Computed values

[HSE06-D3(BJ)//r2SCAN+rVV10] (1̄11) surface of HfF₄, reaction Hf(OCH3)4* → Hf vacancy + Hf(OCH3)4(g) at a top Hf atom (originally bonded to 6 F), simulation cell with a 1.78 nm² cross-section parallel to the surface (remark: not checked against measurements; a state may be metastable): E_des of the etch product = 3.57 eV
[RPBE on r2SCAN geometries] initially bare monoclinic HfO2(-111), after adding 10.7 HCl per nm², one impact of a neutral 25 eV Ar atom, normal incidence, impact line 1.65 Å from a Cl atom 1.4 Å below the top and 0.67 Å from a H atom 4.0 Å below the top, slab at 0 K, at peak force on the projectile (remark: not checked against measurements; one trajectory, not a mean): E_pot relative to the resting slab plus the isolated projectile = 10.71 eV
[RPBE] W6 cluster adsorbed on clean NiAl(110), lowest total energy among the structures sampled, no cluster-surface reaction (remark: the same calculation in r2SCAN+rVV10 missed its lab check; a larger cell may hold a lower, longer shape; rests on an intact structure that is metastable against reacting with the surface): reaction energy for cluster(N) → cluster(N−1) + isolated adatom, all adsorbed = 2.39 eV
[HSE06-D3(BJ)//r2SCAN+rVV10 with a ωB97M-V cluster correction] α-cristobalite SiO2(101) with 4.9 single silanols per nm², reaction Ge-O-H* + SiH3(NiPr2) → Ge-O-SiH3* + HNiPr2 (next cycle's ligand exchange; following O-H* + GeCl4 → O-GeCl3* + HCl and then O-GeCl3* + H2O → O-GeCl2(OH)* + HCl and then O-GeCl2(OH)* + H2O → O-GeCl(OH)2* + HCl and then O-GeCl(OH)2* + H2O → O-Ge(OH)3* + HCl; the grafted Ge is bonded to one O of the surface), 1.63 nm² cell (remark: r2SCAN+rVV10 missed its lab check on barriers; a higher saddle may lie on the way; the saddle covers only a later part of the step): Ea as the largest rise from a minimum to a saddle point = 0.30 eV, transition-state energy relative to the separated reactants = -0.64 eV, overall Ea (max. rise from any state to a later state, incl. desorption) = 0.68 eV
[r2SCAN+rVV10] amorphous GeS2, one N2 molecule, at one cell's lowest site, centred 3.79 Å from the nearest atom of the undisturbed glass, closest contact N to S 3.41 Å, at rest (remark: a learned potential made the glass): net Bader charge on the molecule = -0.03 e, molecular bond length d = 1.113 Å, largest shift in position of a host atom = 0.05 Å, glass strain energy = 0.00 eV
[rev-vdW-DF2//r2SCAN+rVV10] Si(100)-(2×1)-H with singly H-terminated dimer atoms, reaction Si-H* + Ni(iPr-amd)2 → Si-Ni(iPr-amd)* + HiPr-amd (ligand exchange on a hydrogen-ended surface; iPr-amd = N,N'-diisopropylacetamidinato), cell cross-section 1.18 nm² parallel to the surface (remark: not checked against measurements): adsorption energy of the reactant before it reacts (negative values mean binding) = -1.62 eV, overall reaction energy, from separated reactants to separated products = -1.07 eV, overall reaction energy at the best site found, separated reactants to separated products = -1.21 eV, reaction energy to the adsorbed product state, referenced to the separated reactants, before desorption = -1.31 eV, desorption energy E_des (gaseous product) = 0.24 eV
[r2SCAN-D4//ωB97X-D3(BJ)] gas-phase ligand exchange between InF₃ and GeH₄ to form InHF₂ and GeH₃F (remark: not checked against measurements): ΔrH(298 K) = -36.5 kJ/mol
[PBEsol on HSE06 geometries] baddeleyite (zirconia), substitutional Al impurity at the Zr site next to a substitutional Ta impurity at the Zr site (Al(Zr)–Ta(Zr)), charge +1, spin 1/2, about C1 symmetry, nucleus: O with 3 Zr at 2.04 to 2.19 Å, 2.78 Å from the atom with the most spin (remark: a lower, rearranged state exists): isotropic part of the ¹⁷O hyperfine tensor = -5.93 MHz, ¹⁷O anisotropic hfi parameter (A∥ − a)/2 = -10.7 MHz, nuclear quadrupole coupling constant of ¹⁷O = 1.02 MHz, Voronoi spin population of the atom = 0.068 electrons
[DD-RSH-CAM] rhombohedral yttrium oxyfluoride in R3̄m, substitutional Cr impurity at the Y site (Cr(Y)) (remark: less sure for a partly filled d or f shell; the host's gap may be too wide; this method missed its lab check): trap level Et − Ev (2+/1+) = 1.48 eV, trap depth Ec − Et (2+/1+) = 7.04 eV, trap level Et − Ev (1+/0) = 3.28 eV, trap depth Ec − Et (1+/0) = 5.24 eV, trap level Et − Ev (0/1-) = 4.64 eV, trap depth Ec − Et (0/1-) = 3.88 eV
[LAK + Landauer transport] substitutional Sn on the Al sublattice at the (211) twin boundary of θ-CuAl₂, solute coverage 1.36 atoms/nm² (remark: the same calculation in r2SCAN missed its lab check on pure metals' clean boundaries; may include another fault beside the boundary; may not be converged): solute-induced increase in specific grain boundary resistance = 0.003 fΩ m², resistance-area product = 0.951 fΩ m², mean electron reflectivity = 47.0 %, areal Landauer conductance = 0.4941 ×10¹⁵ S/m²
[HSE] β-gallium oxide, substitutional Li impurity at the Ga site next to the O vacancy (Li(Ga)–V(O)), charge +2, spin 1, on the Ga site with 4 O at a mean 1.84 Å and the O site with 3 Ga at a mean 1.91 Å, about Cs symmetry, nucleus: Ga with 6 O at 1.94 to 2.12 Å, 3.45 Å from the atom with the most spin, mean of 2 alike: ⁶⁹Ga quadrupolar coupling constant CQ = -20.1 MHz, EFG asymmetry parameter η = 0.24, Voronoi spin population of the atom = -0.001 electrons, integrated s spin density inside the atomic PAW sphere = -0.001 electrons, p contribution to the site's PAW-sphere spin magnetisation = -0.001 electrons
[r²SCAN] Li on Ta's site in amorphous Ta4N, mean over sites (remark: not checked against measurements; a learned potential made the glass; only 1 site gave a value; sites were chosen for an easy hop of the host's atom): activation energy of the vacancy hop relative to that of Ta itself (difference in barriers minus vacancy binding) = -1.15 eV
[transition-state theory with Eckart tunneling on PW6B95-D3(BJ)//ωB97X-D3(BJ)] the gas-phase reaction Hf(MeCp)2(CH3)2 + SiH3NHSiH3 → Hf(N(SiH3)2)(MeCp)2(CH3) + CH4, second reactant: a molecular model of an imide bridge; surface modeled: silicon nitride (remark: not checked against measurements): log10 k_HPL at 300 °C (k in cm³/molecule/s) = -21.1
[LAK on r2SCAN geometries] amorphous GaZnO_x (Ga/Zn = 1/5), hydroxyl's H at interstitial H (charge -1; with two electrons trapped on metals) (remark: such values missed their lab check, which had only other elements; a learned potential made the glass; some sites may ionize in a larger cell; most sites include a lasting rearrangement of the glass; most sites are probably less stable than at charge +1): unsigned quadrupolar coupling C_Q of the ²H nucleus, average of 30 sites = 0.242 MHz, min. absolute ²H QCC (C_Q, 30 sites) = 0.152 MHz, ²H quadrupole coupling e²qQ/h (C_Q), largest magnitude among 30 sites = 0.309 MHz, 1σ scatter of absolute ²H C_Q values over 30 sites = 0.044 MHz, magnitude of the ²H NQCC C_Q, 5-site average for O–H groups bound through O to 1 Ga and 1 Zn = 0.240 MHz, magnitude of the ²H NQCC C_Q, 3-site average for O–H groups bound through O to 1 Ga and 2 Zn = 0.228 MHz
[r2SCAN-D4//ωB97X-D3(BJ)] gas-phase dissociative electron attachment e⁻ + MnCp(CO)2(PF3) → MnCp(CO)(PF3)⁻ + CO (remark: not checked against measurements; the double hybrid and the other functionals disagree): thermochemical threshold Eth(0 K) = 0.76 eV
[r²SCAN] amorphous In-Zn oxide (In:Zn = 1:2), Zn atom (bonded to 4 O; 3.15 Å from the defect) at an O vacancy with one H 2.5 Å away (charge -1; as H on metal; the missing O was bonded to 1 In and 3 Zn; the metals nearest to the vacant site are In at 1.6 Å, Zn at 1.8 Å, Zn at 1.8 Å, Zn at 2.1 Å and In at 3.4 Å) (remark: not checked against measurements; a learned potential made the glass; it may ionize in a larger cell; metals trap two of the electrons, and in HSE06 such forms are almost never as stable as charge +1; without the cell's charged background, about 0.2 eV higher per unit of positive charge; with the core hole its sign may differ): initial-state Zn 1s core-level binding energy shift relative to the Zn average in the defect-free film = -0.36 eV, initial-state zinc 1s core-electron binding energy minus that of the same atom without the defect = -0.08 eV
[r²SCAN] titanium trialuminide in I4/mmm, isolated [001] wire in vacuum, 1.06 nm in diameter,, D0₂₂ phase, 48 atoms per 1D cell, Al₃₆Ti₁₂, 300 K, j ∥ wire axis (remark: not checked against measurements; partly reconstructed from the ideal cut; magnetic here, unlike the bulk, perhaps spuriously; functionals differ widely on its moments; another spin state competes): ballistic conductance for a Fermi level shift of -0.2 eV = 4.00 G₀, ballistic conductance for a Fermi level shift of -0.1 eV = 3.98 G₀, ballistic conductance for a Fermi level shift of +0.1 eV = 1.78 G₀, ballistic conductance for a Fermi level shift of +0.2 eV = 2.82 G₀
[r²SCAN] H diffusion along the coincidence interface of Ru(0001) with Ta-terminated WC-type TaN(0001), 16:13 heterointerface supercell, azimuthal angle 13.9°, misfit strain of 2.2% and 2.2% accommodated in TaN (remark: this method missed its lab check; an idealized interface): total activation energy for diffusion along [21̄1̄0] = 0.87 eV, total activation energy for diffusion along [011̄0] = 0.87 eV, activation energy in the easiest direction minus the bulk value = 0.35 eV, effective boundary activation energy with segregation, Qgb + E_seg, minus the bulk activation energy (lowest-Q direction) = -0.21 eV
[GGA-PBEsol] rhodium in Fm3̄m, uniaxial tension along [111] superimposed on a constant hydrostatic pressure of 4 GPa, other stress components relaxed, stress and strain relative to the hydrostatic state (remark: not checked against measurements; in r2SCAN an instability sets in before the peak): ideal tensile strength (first maximum of the true stress) = 46.5 GPa, ε_eng at peak tensile stress = 22.5 %
[r2SCAN+rVV10//rev-vdW-DF2] surface reaction NH₃_ads → NH₂_ads + H_ads on Mo(321) with 3.6 × 10¹⁴ cm⁻² of preadsorbed N(CH₃)₂, 1.11 nm² of surface per periodic cell (remark: the same calculation in rev-vdW-DF2 missed its lab check on clean surfaces' barriers): barrier height from the adsorbed reactant to the transition state = 0.65 eV, ETS − E(separately adsorbed products) = 2.21 eV, transition-state destabilization relative to the clean surface, both energies referenced to the gas (positive = less stable) = 0.52 eV
[r²SCAN] Mn-for-Co substitution at the B20 CoSi(001)//O-terminated α-quartz SiO₂(0001) coincidence interface, areal solute density 1/1.54 nm⁻², commensurate 8:7 surface cells, θ = 0°, ε(SiO₂) = 2.9%, 1.8% (remark: not checked against measurements; an idealized interface, with no sites tried inside the SiO2; the partner has distorted; r2SCAN probably overstates its magnetism; the host has moments that may be an artifact; the interface was relaxed in a higher electronic state; the conductor would break within itself first; the fracture surfaces are metastable; the bare oxygen-rich face may have a lower form): free-surface segregation energy (substitutional, bulk CoSi reference, solute on the CoSi fracture face, negative = binding) = -1.19 eV
[ωB97M-V/SMD//B3LYP-D4] the aqueous cleavage of the In-O bond of In(OH)2(H2O)-OSn(OH)3 (a cluster model of an oxide of In, Ga, Zn or Sn, such as IGZO or ITO) by HF2⁻, 3 further explicit waters, etchant at 1 mol/L, a path on which the metal first binds the new group (remark: this method missed its lab check; the metal has fewer neighbors than in many solids, so may react far more easily than its film; the metal may hold too few waters; ωB97M-V's barriers on metals are below measured ones; forms with a further bridge, which can be much lower, were left out): electronic part (gas phase) of the Gibbs activation barrier at 25 °C = 14.9 kJ/mol, continuum solvation term of the activation Gibbs energy ΔG‡ at 25 °C = 41.7 kJ/mol, ΔZPE term of the free-energy barrier ΔG‡ at 25 °C = -3.4 kJ/mol, ΔH‡_thermal (25 °C, excl. ZPE) = -1.3 kJ/mol, −TΔS contribution to ΔG‡ at 25 °C = 1.8 kJ/mol
[r²SCAN] a-In–Ga–Zn–O with cation ratio In:Ga:Zn = 1:2:1, O atom (bonded to 3 Ga; 2.41 Å from the defect) at interstitial H (charge -1; as H on metal; nearest metals Zn at 1.6 Å, Ga at 1.9 Å, Ga at 3.0 Å, Ga at 3.1 Å and Ga at 3.2 Å) (remark: not checked against measurements; a learned potential made the glass; usually not the lowest form at this charge; without the cell's charged background, about 0.2 eV higher per unit of positive charge; with the core hole its sign may differ): initial-state O 1s core-level binding energy shift relative to the O average in the defect-free film = 0.55 eV, initial-state oxygen 1s core-electron binding energy minus that of the same atom without the defect = -0.11 eV
[HSE06 on r2SCAN geometries] a-In–Ga–Zn–O with cation ratio In:Ga:Zn = 1:3:6, Zn atom (bonded to 4 O; 3.68 Å from the defect) (the higher in coupling of 2 such) at an O vacancy with one H 4.2 Å away (charge -1; as H on metal; the missing O was bonded to 1 Ga and 3 Zn; the metals nearest to the vacant site are Zn at 1.4 Å, Zn at 1.4 Å, Zn at 1.6 Å, Zn at 3.4 Å and Zn at 3.4 Å) (remark: such values missed their lab check; a learned potential made the glass; metals trap two of the electrons, and in HSE06 such forms are almost never as stable as charge +1): ⁶⁷Zn quadrupolar coupling constant C_Q = 33.6 MHz